Within DD-PBE0 on HSE06 geometries, a ruthenium dopant on a tin site in cassiterite (tin dioxide) (charge 0, spin 1, about D2h symmetry, nucleus: Sn with 6 O at 2.05 to 2.10 Å, 3.7 Å from the atom with the most spin, mean of 4 alike) (remark: the isotropic part lacks core polarization) is found to have a Fermi contact term of the ¹¹⁹Sn hyperfine interaction of -22.0 MHz and an anisotropic ¹¹⁹Sn hyperfine coupling constant b (A∥ = a + 2b) of -2.17 MHz.